Task: estimate the LC-ωPBE-D3(BJ)/SMD//B3LYP-D4 result for water-induced Si–Si bond scission in the SiF₃-SiH(SiH₃)₂ cluster model of silicon in aqueous solution (+3 explicit H2O, pure H2O, associative) (remark: this method missed its lab check; the change with temperature is unreliable).
Answer: log10 of the pseudo-first-order Eyring rate constant per bond in s⁻¹ at 80 °C in pure water -2.2 and log10 of the pseudo-first-order Eyring rate constant per bond in s⁻¹ at 160 °C in pure water -0.9

Task: estimate the r2SCAN-D4/SMD//B3LYP-D4 result for the aqueous cleavage of the Si-O bond of SiF-O at a corner of the prism Si6O9, on the edge between its two triangles, whose other corners bear H (a cluster model of SiO2) by OH⁻ (3 additional explicit water molecules, 1 M etchant, associative mechanism) (remark: this method missed its lab check; the change with temperature is unreliable).
Answer: base-10 logarithm of the per-bond Eyring rate in s⁻¹ at 80 °C and an etchant concentration of 1 mol L⁻¹ 4.7

Q: What does LC-ωPBE-D3(BJ)/SMD//B3LYP-D4 give for aqueous acid attack by H₃O⁺ on cluster-modeled SiGe (GeH(SiH₃)₂-SiH₃) with hydrolytic Ge-Si bond rupture (3 more waters included explicitly, 1 mol dm⁻³ etchant, proceeds directly with no adduct) (remark: this method missed its lab check; the change with temperature is unreliable; ωB97M-V's barriers for Ge and SiGe are far above those from measured etch rates)?
A: The base-10 logarithm of the per-bond Eyring rate in s⁻¹ at 80 °C and an etchant concentration of 1 mol L⁻¹ is -20.2 and the base-10 logarithm of the per-bond Eyring rate in s⁻¹ at 160 °C and an etchant concentration of 1 mol L⁻¹ is -15.7.

Task: estimate the r2SCAN-D4/SMD//B3LYP-D4 result for water-induced Si–Si bond scission in the SiF₃-SiH₂F cluster model of silicon in aqueous solution (+3 explicit H2O, pure H2O, associative) (remark: this method missed its lab check; the change with temperature is unreliable).
Answer: log10 of the pseudo-first-order Eyring rate constant per bond in s⁻¹ at 80 °C in pure water 0.0 and log10 of the pseudo-first-order Eyring rate constant per bond in s⁻¹ at 160 °C in pure water 0.8

Task: estimate the PBE0-D3(BJ)/SMD//B3LYP-D4 result for the H₃PO₄-induced splitting of the Si–N bond in a water-solvated silicon nitride cluster (SiF₃-NHSiF₃) (3 additional explicit water molecules, 1 M etchant, associative mechanism) (remark: this method missed its lab check; the change with temperature is unreliable; ωB97M-V's Si-N barriers are far below those from measured etch rates).
Answer: base-10 logarithm of the per-bond Eyring rate in s⁻¹ at 80 °C and an etchant concentration of 1 mol L⁻¹ 6.0 and base-10 logarithm of the per-bond Eyring rate in s⁻¹ at 160 °C and an etchant concentration of 1 mol L⁻¹ 5.9

Task: estimate the ωB97M-V/C-PCM//B3LYP-D4 result for the aqueous cleavage of the Si-Cl bond of Si(SiH3)3-Cl (a cluster model of silicon after a halogen's etch) by HF2⁻ (1 further explicit water, etchant at 1 mol/L, associative path) (remark: this method missed its lab check; the change with temperature is unreliable; with so few waters the barrier may be far off).
Answer: base-10 logarithm of the per-bond Eyring rate in s⁻¹ at 80 °C and an etchant concentration of 1 mol L⁻¹ 9.0

Q: What does PBE0-D3(BJ)/SMD//B3LYP-D4 give for the aqueous cleavage of the Si-Si bond of SiHF-Si on an edge of a ten-atom silicon cage capped with H, as on a (100) face (a cluster model of silicon), by water (helped by NH₃) (3 additional explicit water molecules, 1 M etchant, associative mechanism) (remark: this method missed its lab check; the change with temperature is unreliable)?
A: The base-10 logarithm of the per-bond Eyring rate in s⁻¹ at 80 °C and an etchant concentration of 1 mol L⁻¹ is 6.6.

Q: What does PBE0-D3(BJ)/SMD//B3LYP-D4 give for the cleavage of the Sn–O bond by HCl in water for the SnF₃-OSn(OH)₃ cluster model of SnO₂ (extra explicit H2O: 3, etchant: 1 mol/L, preassociated, pathway: metal binds incoming ligand first) (remark: this method missed its lab check; the change with temperature is unreliable; the metal has fewer neighbors than in many solids, so may react far more easily than its film; the metal may hold too few waters; ωB97M-V's barriers on metals are below measured ones; forms with a further bridge, which can be much lower, were left out)?
A: The common logarithm of the transition-state theory (TST) rate per bond per second with 1 molar pre-associated etchant at 80 °C is 3.4.

Task: estimate the LC-ωPBE-D3(BJ)/SMD//B3LYP-D4 result for Si-O bond cleavage in Si(OH)F₂-OH by H₂PO₄⁻ in aqueous solution (3 additional explicit water molecules, 1 M etchant, associative mechanism) (remark: this method missed its lab check; the change with temperature is unreliable).
Answer: base-10 logarithm of the per-bond Eyring rate in s⁻¹ at 80 °C and an etchant concentration of 1 mol L⁻¹ 6.5 and base-10 logarithm of the per-bond Eyring rate in s⁻¹ at 160 °C and an etchant concentration of 1 mol L⁻¹ 6.2

Task: estimate the r2SCAN-D4/SMD//B3LYP-D4 result for the aqueous oxidation of the Si-H bond of Si-H on the dimer of a nine-atom cage cut from Si(100) and capped with H (a cluster model of silicon) by H2O2 with HCl (3 further explicit waters, etchant at 1 mol/L, its parts already together, one-step oxidation) (remark: this method missed its lab check; the change with temperature is unreliable).
Answer: common logarithm of the transition-state theory (TST) rate per bond per second with 1 molar pre-associated etchant at 80 °C -0.3

Task: estimate the ωB97M-V/C-PCM//B3LYP-D4 result for the aqueous cleavage of the Si-B bond of SiF3-BH3⁻ (a cluster model of boron-doped silicon) by OH⁻ (3 further explicit waters, etchant at 1 mol/L, associative path) (remark: this method missed its lab check; the change with temperature is unreliable; continuum solvation is poor at so high a charge).
Answer: base-10 logarithm of the per-bond Eyring rate in s⁻¹ at 80 °C and an etchant concentration of 1 mol L⁻¹ -6.8

Q: What does LC-ωPBE-D3(BJ)/SMD//B3LYP-D4 give for the Si-Si bond of Si(OH)F-Si on an edge of an H-terminated ten-atom silicon cluster (a (100) surface model), oxidized by peroxyacetic acid in the presence of HF in water (3 additional explicit water molecules, 1 M preassociated etchant, stepwise oxidation) (remark: this method missed its lab check; the change with temperature is unreliable)?
A: The common logarithm of the transition-state theory (TST) rate per bond per second with 1 molar pre-associated etchant at 80 °C is 0.0.

Task: estimate the r2SCAN-D4/SMD//B3LYP-D4 result for the aqueous-phase F⁻ attack that cleaves the Si–N bond of the SiN_x model cluster Si(NH₂)₂(OH)-NHSiH₃ (no additional explicit waters, 1 M etchant, associative pathway) (remark: this method missed its lab check; the change with temperature is unreliable; with so few waters the barrier may be far off; ωB97M-V's Si-N barriers are far below those from measured etch rates).
Answer: base-10 logarithm of the per-bond Eyring rate in s⁻¹ at 80 °C and an etchant concentration of 1 mol L⁻¹ 3.1

Task: estimate the ωB97M-V/C-PCM//B3LYP-D4 result for Si–Si bond cleavage in Si(OH)₃-Si(GeH₃)₃ (SiGe cluster model) by H2O in aqueous solution (3 additional explicit water molecules, pure water, direct pathway without an adduct) (remark: this method missed its lab check; the change with temperature is unreliable).
Answer: log10 of the pseudo-first-order Eyring rate constant per bond in s⁻¹ at 80 °C in pure water -1.6 and log10 of the pseudo-first-order Eyring rate constant per bond in s⁻¹ at 160 °C in pure water -0.6

Task: estimate the r2SCAN-D4/SMD//B3LYP-D4 result for the aqueous cleavage of the Ti-O bond of Ti(OH)3-OTi(OH)3 (a cluster model of TiO2) by two HF (3 further explicit waters, etchant at 1 mol/L, its parts already together, a path on which the metal first binds the new group) (remark: this method missed its lab check; the change with temperature is unreliable; the metal has fewer neighbors than in many solids, so may react far more easily than its film; the metal may hold too few waters; ωB97M-V's barriers on metals are below measured ones; forms with a further bridge, which can be much lower, were left out).
Answer: common logarithm of the transition-state theory (TST) rate per bond per second with 1 molar pre-associated etchant at 80 °C 4.6

Task: estimate the ωB97M-V/SMD//B3LYP-D4 result for the Sn–N bond-breaking reaction of Sn(OH)₃-NHSn(OH)₃ (a cluster representing an oxidized tin nitride surface) with F⁻ in water (microsolvated by 3 extra waters, 1 mol/L etchant, metal binds the entering ligand first) (remark: this method missed its lab check; the metal has fewer neighbors than in many solids, so may react far more easily than its film; the metal may hold too few waters; ωB97M-V's barriers on metals are below measured ones; forms with a further bridge, which can be much lower, were left out).
Answer: base-10 logarithm of the per-bond Eyring rate in s⁻¹ at 25 °C and an etchant concentration of 1 mol L⁻¹ 1.3